formula, space group, case, method, result
Ag4La3Mg4, No. 71, -, TASK, calculated band gap 0.00 eV
CdHg7S3Te5, P1, "neutral Hg vacancy (site 4 of 7), 32-atom cell, from the pure elements", r²SCAN, formation energy 1.74 eV
CoRh4V4, No. 139, "(001) slab, thickness t = 3.6 Å", HISS, work function 4.48 eV
Zr3N2, No. 160, "(11-20) slab, thickness t = 6.4 Å", GGA-PBEsol, density of states within about 0.2 eV of the Fermi level 0.875 states/eV per atom
wurtzite-derived MoZn3N4, -, "In incorporated on the Zn sublattice (site 2 of 2), 1-in-12 replacement", r²SCAN, lattice constant a 6.538 Å; lattice constant b 5.670 Å; lattice constant c 5.333 Å; mean distance from the doped site to its 4 nearest neighbours 2.141 Å; change in volume per atom 2.144 %
Al2Pd8Hf, No. 71, "neutral missing Al atom, 33-site supercell", r²SCAN, density of states within about 0.4 eV of the Fermi level 0.351 states/eV per atom
Fe3Ge, Fm-3m, "Na substituting for Fe (next to 4 Fe and 4 Ge), 1 in 24", r²SCAN, lattice constant a 5.808 Å; mean distance from the doped site to its 8 nearest neighbours 2.643 Å; change in volume per atom 2.938 %
Sr4PbS5, I4/m, "(110) surface, 6.7 Å film", PET-OMat-S (machine-learned potential), surface energy 0.63 J/m²
RuLiNa4O4, No. 5, -, r²SCAN, volume 13.3 Å³ per atom
VZnAgO4, No. 82, -, HISS, calculated band gap 4.72 eV
W2MoN3, P-6m2, "neutral Mo vacancy, 24-atom cell", GGA-PBEsol, density of states within about 0.4 eV of the Fermi level 0.460 states/eV per atom
AlAuTa2, No. 123, "Hg incorporated on the Al sublattice, 1-in-8 replacement", r²SCAN, density of states within about 0.4 eV of the Fermi level 0.522 states/eV per atom